Simulation summary

Task: estimate the PBEsol result for site-exchange disorder in ruthenium aluminide (#221) (Bragg–Williams order parameter 0.91, with 1 for perfect order and 0 for complete disorder, initialized ferromagnetically).
Answer: shortest distance from Al to the nearest Al 2.60 Å, shortest distance from Al to the nearest Ru 2.45 Å and shortest distance from Ru to the nearest Ru 2.49 Å